Calculated properties

ferroelectric orthorhombic hafnium oxide, zirconium atom occupying a hafnium lattice site (Zr_Hf), total magnetization (μB): 0 for q = 0, 1 for q = -1 by HISS (remark: such values missed their lab check) => vertical optical ionization energy, electron to the conduction band, initial charge state -1 1.60 eV, Eem for hole capture at q = -1 (vertical, if radiative) 5.37 eV
reaction Si₂H₆* → SiH₃SiH₂* + H* on Rh(111) precovered with 1.3 hfac per nm², 1.57 nm² cell, hfac: hexafluoroacetylacetonate by r2SCAN+rVV10//rev-vdW-DF2 (remark: not checked against measurements; it may split as it lands; the slab's lower magnetic state isn't used) => reaction energy E_rxn, non-interacting separate adsorbates -3.44 eV
interstitial H in amorphous In-Sn oxide (In:Sn = 9:1), charge -1, with H bonded to In at 1.81 Å, In at 2.16 Å, and 2.38 Å from the nearest O by r2SCAN (remark: a learned potential made the glass; this method's wavenumbers just missed their lab check) => ω_max of H (harmonic) 1521 cm⁻¹, Bader charge on H -0.42 e
amorphous In-Zn oxide (In:Zn = 1:3), O atom (bonded to 4 Zn; 3.08 Å from the defect) at interstitial H (charge +1; as a hydroxyl; nearest metals Zn at 2.4 Å, Zn at 2.5 Å, In at 2.6 Å, In at 2.9 Å and Zn at 2.9 Å) by r2SCAN (remark: not checked against measurements; a learned potential made the glass; includes a lasting rearrangement of the glass; without the cell's charged background, about 0.2 eV higher per unit of positive charge; with the core hole its sign may differ) => initial-state chemical shift of the O 1s binding energy from its mean in the defect-free film -0.02 eV, O 1s BE shift (initial state only, same atom, defective minus pristine) 0.09 eV
bare β-Ga2O3(010), surface Ga atom (bonded to 3 O, and to F of the adsorbate; 0.3 Å below the adsorbate-free surface's top heavy atom; one of 2 alike) beside reacted SiF4 (split into F3Si (on Ga and O) and F (on Ga)), coverage 0.73 per nm² by HSE06 ΔSCF on r2SCAN+rVV10 geometries (remark: its lab check passed, but had no case like this; the surface is metastable, as it has a lower form; its calibration, in a metal, may not carry over; other products may be lower) => Ga 2p3/2 BE (vs. E_vac of the adsorbate-free surface, one-point calibration to experiment) 1123.71 eV
amorphous oxide of Ga and Zn in the atomic ratio 2:1, O atom (bonded to 2 Ga and 1 Zn; to 2 Ga and 2 Zn without the defect; 2.90 Å from the defect) at an O vacancy (charge 0; the missing O was bonded to 3 Ga; nearest metals Ga at 1.6 Å, Ga at 1.7 Å, Zn at 3.4 Å, Zn at 3.4 Å and Ga at 3.5 Å) by LAK on r2SCAN geometries (remark: such values missed their lab check; a learned potential made the glass; includes a lasting rearrangement of the glass) => nuclear quadrupole coupling constant C_Q of ¹⁷O 3.88 MHz
amorphous multicomponent oxide with In, Ga and Zn cations in a mole ratio of 1:2:1, O atom (bonded to 1 Ga and 2 Zn; to 1 In, 1 Ga and 2 Zn without the defect; 2.48 Å from the defect) at an O vacancy (charge +2; the missing O was bonded to 2 In, 1 Ga and 1 Zn; nearest metals Ga at 2.1 Å, In at 2.3 Å, Zn at 2.6 Å, In at 3.1 Å and Zn at 3.3 Å) by r2SCAN (remark: not checked against measurements; a learned potential made the glass; without the cell's charged background, about 0.2 eV higher per unit of positive charge; with the core hole its sign may differ) => initial-state chemical shift of the O 1s binding energy from its mean in the defect-free film 0.01 eV, O 1s BE shift (initial state only, same atom, defective minus pristine) 0.22 eV
3C-SiC (space group F-43m) doped with 1.5×10²¹ cm⁻³ Se occupying 3.12% of the Si sites, periodically repeated neutral impurity with -43m point symmetry, at the pure host's r2SCAN lattice constants, SOC not included by LAK on r2SCAN geometries (remark: not checked against measurements; another form is close in energy, and other methods may prefer it) => Bloch character of the unfolded band at the Fermi energy 57 %, projection of the band onto Se atoms at the Fermi surface 18 %, fraction of the band on the replaced host atom prior to doping, at the Fermi surface 2.3 %
2H-aluminum nitride, vacancy–scandium complex (Va_N–Sc_Al), charge -1, spin 1, about Cs symmetry, nucleus: Al with 4 N at 1.86 to 1.93 Å, 3.05 Å from the atom with the most spin by r2SCAN on HSE06 geometries (remark: the isotropic part lacks core polarization) => ²⁷Al Fermi contact coupling A_iso -5.58 MHz, b(²⁷Al) = (A∥ − A_iso)/2 1.28 MHz
gaseous TeO(OH), name: hydroxooxotellurium by binary-encounter-Bethe (BEB) theory on G0W0 levels//ωB97X-D3(BJ) (remark: not checked against measurements) => electron energy at the peak of the ionisation cross section 78 eV
Cu diffusion along the Σ13 (510)[001] symmetric tilt grain boundary in fcc Al by RPBE (remark: the same calculation in r2SCAN missed its lab check; may depend on the cell's width) => barrier to copper migration by an interstitial or interstitialcy mechanism along [15̄0] 1.22 eV
amorphous oxide of In and Zn in the atomic ratio 2:1, O atom (bonded to 2 In and 2 Zn; 3.44 Å from the defect) at interstitial H (charge -1; as H on metal; nearest metals In at 1.8 Å, In at 1.9 Å, Zn at 2.6 Å, In at 3.2 Å and Zn at 3.5 Å) by HSE06 on r2SCAN geometries (remark: such values missed their lab check; a learned potential made the glass; usually not the lowest form at this charge) => nuclear quadrupole coupling constant C_Q of ¹⁷O -1.54 MHz
amorphous Ga-Zn oxide (Ga:Zn = 1:1), O atom (bonded to 2 Ga and 1 Zn; 2.51 Å from the defect) at interstitial H (charge -1; as a hydroxyl; nearest metals Ga at 2.5 Å, Zn at 2.6 Å, Zn at 2.7 Å, Ga at 2.7 Å and Ga at 3.6 Å) by LAK on r2SCAN geometries (remark: such values missed their lab check; a learned potential made the glass; metals trap two of the electrons; includes a lasting rearrangement of the glass) => nuclear quadrupole coupling constant C_Q of ¹⁷O 4.56 MHz
3C-gallium phosphide, zirconium atom occupying a gallium lattice site (Zr_Ga), most stable geometry for each charge state by DD-r2SCAN (remark: not checked against measurements) => relaxation volume in charge state 0 13.2 Å^3, biaxial strain coefficient of the defect formation energy ((001) plane, tensile positive), lowest value over all orientations, charge state 0 -102 meV/%, maximum dE_f/dε over defect orientations for biaxial tensile strain in the (001) plane, charge state 0 -53 meV/%, lowest slope of formation energy vs. tensile strain among defect orientations, uniaxial stress along [110], charge 0 -50 meV/%, highest slope of formation energy vs. tensile strain among defect orientations, uniaxial stress along [110], charge 0 -26 meV/%
wurtzite GaN co-doped with Sr (12.5% of cation sites) and Sn (12.5% of cation sites), cell relaxed to zero stress, single Ga₃₆Sr₆Sn₆N₄₈ SQS, lowest-energy polarization inversion path found with no imposed uniformity, 48 f.u. by r2SCAN+rVV10 => volume per cation site at the transition state 25.81 Å^3, c/a at the transition state 1.605, computed bandgap energy (at the transition state) 0.55 eV
the aqueous cleavage of the Si-Si bond of Si(OH)3-SiF3 (a cluster model of silicon) by OH⁻, 3 further explicit waters, etchant at 1 mol/L, associative path by r2SCAN-D4/SMD//B3LYP-D4 (remark: this method missed its lab check; in ωB97M-V/SMD it lies below a neighboring minimum, so is no barrier from that side) => relative free energy of TS3 (2 H transfers, 25 °C, isolated reactants = 0) -12.7 kJ mol⁻¹